Formula & Space group & Case & Functional & Remark & Result & experiment \\
\hline
Sc4SiTe3 & Pm-3m & - & MACE-MPA-0 (machine-learned potential) & - & shear modulus (Hill average) 38.26 GPa; Young's modulus (Hill average) 95.26 GPa; elastic constant C11 149.9 GPa; elastic constant C12 18.41 GPa; elastic constant C44 26.19 GPa; Poisson's ratio (Hill average) 0.245 & - \\
monoclinic Cd$_3$SbBr$_3$ & Pm, no. 6 & - & DFT-HSE06 & - & calculated band gap 1.38 eV & - \\
LaCrSi & P4/nmm & - & DFT (LDA) & - & calculated band gap 0.00 eV & - \\
monoclinic Mg$_6$S$_2$Se$_3$Te & Pm, no. 6 & - & PET-MAD-S 1.6 (machine-learned potential) & - & volume 26.2 Å³/atom & - \\
rhombohedral common salt & R3m, no. 160 & lattice fixed to that of AgCl & DFT (LDA) & - & calculated band gap 4.87 eV & unstrained NaCl (Fm-3m): band gap 9.1 eV \\
MnPd6In & I4mm & - & DFT-r2SCAN & - & magnetic moment 0.63 μB/atom & - \\
TiIn & P4/mmm & - & DFT-r2SCAN & doubtful: the cell's symmetry or starting geometry may have kept it from a lower structure & lattice constant a 3.585 Å; lattice constant c 2.981 Å & - \\
MnFeCo4Ga2 & P4/mmm & - & DFT (LDA) & - & density of states within about 0.2 eV of the Fermi level 0.406 states/eV per atom; spin polarisation near the Fermi level 69.86 %; shear modulus (Hill average) 96.66 GPa; Young's modulus (Hill average) 255.7 GPa; elastic constant C11 416.7 GPa; elastic constant C12 95.22 GPa & - \\
GePt2S4Se2 & P3m1 & on the lattice of SnPt2S4Se2 & DFT-HSE06 & - & onset of strong absorption (10 per μm) 1.796 eV; reflectance at 589 nm 43.75 %; refractive index at 589 nm 4.604; extinction coefficient at 589 nm 1.157; refractive index at 193 nm 2.245; extinction coefficient at 193 nm 1.592 & - \\
tetragonal IrTa$_2$ & I4/mmm, no. 139 & +2% axial strain in the [001] direction & DFT-HSE06 & - & density of states within about 0.2 eV of the Fermi level 0.748 states/eV per atom; mean Fermi velocity 4.881 10⁵ m/s & - \\
Rh4Pt & R-3m & - & PET-OMat-S (machine-learned potential) & - & lowest optical phonon at the zone centre (negative if imaginary) 64.95 cm⁻¹ & - \\
trigonal selenium disulphide & P$\bar{3}$m1, no. 164 & - & r²SCAN+rVV10 & - & volume 21.1 Å³/atom & - \\
triclinic Cu$_2$BeSiTeSe$_3$ & P1, no. 1 & - & PET-MAD-S 1.6 (machine-learned potential) & without LO-TO splitting & highest zone-center phonon 464 cm-1 & - \\
orthorhombic carbon bisulfide & Cmce, no. 64 & at 4 gigapascals & DFT (LDA) & - & lowest optical phonon at the zone centre (negative if imaginary) 79.03 cm⁻¹ & - \\
orthorhombic HgCu$_2$SiS$_2$Te$_2$ & Fmm2, no. 42 & - & DFT-HSE06 & - & calculated band gap 0.81 eV & - \\
cubic ZnFeSr$_2$O$_6$ & Fm$\bar{3}$m, no. 225 & - & r²SCAN+SOC & - & density of states within about 0.2 eV of the Fermi level 0.418 states/eV per atom; largest spin moment on one atom 2.494 μB; largest orbital moment on one atom, in size 0.003 μB & - \\
Ir3Pd5 & P4/mmm & - & SevenNet-l3i5 (machine-learned potential) & - & formation energy 0.11 eV/atom & - \\
orthorhombic SnCu$_2$Te$_3$ & Imm2, no. 44 & +1.5% biaxial strain parallel to (010) & optB88-vdW & - & density of states within about 0.2 eV of the Fermi level 0.229 states/eV per atom; energy relative to the unstrained cell 3.605 meV/atom; mean in-plane stress, positive in tension 1.149 GPa & - \\
monoclinic InScY$_2$Na$_4$S$_8$ & C2/m, no. 12 & - & TASK & - & median energy of the optical transitions 7.481 eV & - \\
trigonal Hg$_3$PbSSe$_3$ & P3m1, no. 156 & - & DFT (LDA) & doubtful: it includes the strain energy of another functional's geometry & formation energy -0.20 eV/atom & - \\
Sc2InAl2N5 & P-1 & - & DFT-r2SCAN & - & density 5.172 g/cm³; mean distance to the nearest neighbour 2.092 Å; lattice constant a 5.323 Å; lattice constant b 5.415 Å; lattice constant c 8.134 Å; mean distance from the Al site to its 6 nearest neighbours 2.128 Å & - \\
rhombohedral Al$_7$Mo$_6$ & R$\bar{3}$m, no. 166 & +2% axial strain in the [0001] direction & DFT-PBEsol & - & density of states within about 0.4 eV of the Fermi level 0.584 states/eV per atom; energy relative to the unstrained cell 5.748 meV/atom; uniaxial stress, positive in tension 6.235 GPa & - \\
tetragonal AlBN$_2$ & P$\bar{4}$m2, no. 115 & -3% biaxial strain parallel to (110) & DFT-PBEsol & - & electron effective mass 0.41 m_e & - \\
monoclinic Hg$_6$S$_5$Te & C2, no. 5 & - & DFT-PBEsol & - & volume 26.7 Å³/atom & - \\